DFT results

| formula | symmetry | case | functional | remark | result |
|---|---|---|---|---|---|
| amorphous-phase InGaZnO₄ | - | O atom (bonded to 1 In, 1 Ga and 1 Zn; 3.32 Å from the defect) at an O vacancy (charge +2; the missing O was bonded to 1 In, 2 Ga and 1 Zn; nearest metals Ga at 2.3 Å, In at 2.4 Å, Ga at 2.5 Å, Ga at 2.8 Å and Zn at 2.9 Å) | HSE06 on r2SCAN geometries | such values missed their lab check; a learned potential made the glass | ¹⁷O QCC (C_Q) 5.48 MHz |
| solid-phase Pt(acac)2 (acac = acetylacetonate) | - | molecular crystal, SG P1̄, 1 f.u./primitive cell | rev-vdW-DF2 | - | mean Pt–O bond distance 1.997 Å; shortest intermolecular carbon–carbon contact distance 3.28 Å; minimum intermolecular O–H distance 2.55 Å; minimum intermolecular C–H distance 2.86 Å; minimum intermolecular Pt–C distance 3.68 Å |
| aqueous complexation reaction [Fe(H₂O)₆]³⁺ + CO₃²⁻ = [Fe(HCO₃)(OH)(H₂O)₄]⁺ + H₂O | - | ligand, in any protonation state: carbonate | r2SCAN-D4/SMD//B3LYP-D4 with no outer waters | the same calculation in ωB97M-V/SMD missed its lab check; the method's mean absolute error on like measurements is 8.8 log units | log10 K_assoc at T = 25 °C 36.8 |
| PH₂* → PH* + H* on RhAl(110) | - | - | non-spin-polarized r2SCAN+rVV10//rev-vdW-DF2 | the same calculation in rev-vdW-DF2 missed its lab check; these minima needn't be the lowest | activation barrier of the forward step, referenced to the local minimum just before the saddle point 0.072 eV; reverse barrier from the local minimum just after the transition state 0.322 eV |
| PF2 adsorbed on Si-terminated tetragonal MoSi2(112) | - | - | r2SCAN+rVV10//rev-vdW-DF2 | the same calculation in rev-vdW-DF2 missed its lab check | formation energy (gas-phase references: HF, PH₃, H₂) -1.29 eV |
| C-doped Ir Σ5 (210)[001] symmetric tilt grain boundary (fcc) | - | 1 solute atom per 0.83 nm² | r²SCAN | not checked against measurements; the fracture surfaces are metastable | segregation energy of the interstitial solute to the free surface, referenced to an interstitial site in bulk Ir, most favourable site on either fracture surface (negative favours segregation) -2.98 eV |
| amorphous In-Ga-Zn-O (In:Ga:Zn = 2:3:1) | - | O atom (bonded to 1 In and 2 Ga; 2.60 Å from the defect) at interstitial H (charge -1; as H on metal; nearest metals Ga at 1.6 Å, In at 2.2 Å, Ga at 3.0 Å, Zn at 3.0 Å and Ga at 3.3 Å) | r²SCAN | such values missed their lab check; a learned potential made the glass; usually not the lowest form at this charge; includes a lasting rearrangement of the glass | ¹⁷O QCC (C_Q) 5.65 MHz; EFG tensor asymmetry 0.40 |
| an O vacancy near the interface of orthorhombic HfO2(100) on amorphous SiO2 | - | 0.7 Å into the orthorhombic HfO2 from interface 1, total charge 0, reaction: among the atoms of the O vacancy + H2, a step that breaks O-Si and forms Hf-O and Hf-H | HSE | one path at one site in one model; the start was held apart, and is no minimum; not checked against measurements | energy change of the reaction (products minus reactants) -1.16 eV |
| amorphous In-Ga-Zn-O (In:Ga:Zn = 2:2:1) | - | Ga atom (bonded to 5 O at 1.85 to 2.07 Å), pristine structure from quench run 3 | r2SCAN with semicore states | such values missed their lab check; a learned potential made the glass | NQCC C_Q for Ga-71 -16.2 MHz |
| vanadium aluminum carbide | P6₃/mmc, #194 | interstitial H (Hᵢ), 1 bar H₂ atmosphere, in the absence of compound formation | r2SCAN+rVV10 on rescaled r2SCAN geometries | not checked against measurements | log10 of the hydrogen solubility (atoms per host atom) at 100 °C -6.8; log10 of the hydrogen solubility (atoms per host atom) at 400 °C -5.4; log10 of the hydrogen solubility (atoms per host atom) at 800 °C -4.7 |
| Σ19 (331)[1-10] symmetric tilt grain boundary in rock-salt TiN | - | - | r2SCAN + Landauer transport | this method missed its lab check on pure metals' clean boundaries; may not be converged | area-normalized resistance 0.907 fΩ m²; mean electron reflectivity 53.8 %; areal Landauer conductance 0.5935 ×10¹⁵ S/m² |
| monoclinic HfO₂(1̄11) hydroxylated to 2.3 bridged and 2.3 terminal OH groups/nm² | - | surface O atom (bonded to H and Hf, and to Mg of the adsorbate; accepting an H bond from O; 0.2 Å above the adsorbate-free surface's top heavy atom) beside intact adsorbed MgCp2, coverage 0.76 × 10¹⁴ cm⁻² | PBEsol ΔSCF on r2SCAN+rVV10 geometries | its lab check passed, but had no case like this; partly dissociated, with a bond stretched by over 18% | BE(O 1s) relative to E_vac of the surface prior to adsorption (single-line experimental calibration) 536.71 eV; O 1s core-level shift with respect to the substrate line 1.36 eV |
| gas-phase reaction AlH2(NEtMe) → AlH3 + MeN=CHMe | - | - | ωB97M(2)//PBE0-D3(BJ) | not checked against measurements; the saddle lies below the separated products | ΔH‡_298K for a single step 145.7 kJ mol⁻¹ |
| magnesium plumbide | Pnma, #62 | r2SCAN cell and atomic positions, with c > a > b | r2SCAN + spin-orbit coupling | - | ρλ along the a axis at constant λ 28.5 ×10⁻¹⁶ Ω m²; b-axis ρ₀λ figure of merit in the constant-mean-free-path approximation 28.7 ×10⁻¹⁶ Ω m²; resistivity–mean free path product for transport along c, constant-λ approximation 37.2 ×10⁻¹⁶ Ω m²; product of bulk resistivity and electron mean free path ρ_0λ (constant λ, conductivity averaged over directions) 31.0 ×10⁻¹⁶ Ω m² |
| Al-terminated θ-CuAl2(001) with 8.3 O atoms per nm², deposited at random and annealed | - | average of 2 samples, 144 Å² surface supercell | r²SCAN | not checked against measurements | k∥-conserving fraction of electron reflection 0.55; fraction of electrons reflected into a different band 0.38 |
| an isolated pair of neutral He and Se atoms | - | lowest electronic state found, spin-unrestricted | scalar-relativistic r2SCAN | - | net number of unpaired spins at a separation of 1.3 Å 0.00; net number of unpaired spins at a separation of 1.4 Å 0.00; net number of unpaired spins at a separation of 1.5 Å 0.00; net number of unpaired spins at a separation of 1.6 Å 0.00; net number of unpaired spins at a separation of 1.8 Å 2; net number of unpaired spins at a separation of 2 Å 2 |
| F in place of one Si atom 3.3 Å below the Ni/Si-terminated NiSi(010) surface | - | axes b < a < c | BEEF-vdW on rescaled rev-vdW-DF2 geometries | the same calculation in rev-vdW-DF2 missed its lab check on pure metals; run without spin, though it may be magnetic | substitution energy ΔE_sub (F source: HF gas minus 0.5 H₂, Si sink: solid Si) 2.62 eV; E_seg (vs. equivalent site 5.0 Å deep, negative when this site is preferred) -0.01 eV |
| C_Pd defect 2.3 Å below the Pd(111) surface | - | C shifts off the site during geometry optimization | rev-vdW-DF2 | this method missed its lab check on pure metals | substitutional incorporation energy (C supplied by gaseous CH₄ minus 2 H₂, displaced Pd going to crystalline Pd) 2.36 eV; E_seg (vs. equivalent site 4.5 Å deep, negative when this site is preferred) -0.36 eV |
| polar orthorhombic (Pca21) ZrO2 with Mg on 3.12% of the cation sites and compensating vacancies on 1.56% of the O sites | - | (001) film at 0% biaxial strain, one quasi-random Zr31MgO63 cell, uniform polarization reversal with the polar and spacer layers swapping roles | GGA-PBEsol | the same calculation in r2SCAN+rVV10 missed its lab check; real films switch at far lower fields | ideal coercive field from the steepest point of the switching energy profile, forward 8.3 MV/cm; intrinsic E_c from the steepest slope of the path (backward) 6.4 MV/cm |
| dissociative ionization of gaseous OsO₂Cl₂ into OsOCl₂ + O⁺ + 2 e⁻ by electron impact | - | - | CCSD(T)//ωB97X-D3(BJ) | not checked against measurements; some of this molecule's thresholds have a large triples correction | thermochemical onset at 0 K 18.24 eV |
| interstitial H in amorphous In-Ga-Zn oxide (In:Ga:Zn = 1:1:4) | - | 156-atom sample no. 5, Fermi level at the conduction band minimum, against ½H2 | HSE | a learned potential made the glass; not checked against measurements | ΔE_f of the most stable configuration among the sites, q = +1 -0.98 eV; most-stable-site formation energy (charge -1, only hydridic H counted at -1) 0.63 eV |
| amorphous Si₃N₄ surface with 4.3 NH₂ nm⁻² and 4.3 NH nm⁻² | - | RuO4 adsorbed on a full inhibitor layer of pivalic acid (bound by tBuCOOH + NH2* → C5H9O2* + NH3; 3.4 per nm²), less one molecule per cell,, slab cell with a surface area of 1.16 nm² | r2SCAN+rVV10 | one patch of a glass that a learned potential made; the slab has a lower form | shortest distance from the molecule's Ru to an inhibitor's O 3.01 Å; z(Ru, precursor) − z(top heavy atom, undisturbed layer) -1.7 Å; net molecular charge in the adsorbed state (Bader partitioning) -0.18 e |
| α-PbO₂-like TiO₂ with 2 Ti → Gd and 1 O vacancy per 16-formula-unit cell | - | lowest-energy configuration found, zero stress, space group P1 | r2SCAN+rVV10 | not checked against measurements; the α-PbO2-type cell is partly reconstructed; the α-PbO2-type cell's phonons weren't tested | average Ti bond length 1.923 Å; effective coordination number (ECoN) of Ti 5.2; average Gd bond length 2.344 Å; effective coordination number (ECoN) of Gd 6.8 |
| Ir/1H-WSe₂ free-standing monolayer with one Se2 double vacancy, both Se atoms of a column removed (one Ir atom) | - | - | r2SCAN+rVV10 | not checked against measurements; leaving the opening costs more | penetration barrier through the sheet from the landing site 0.69 eV |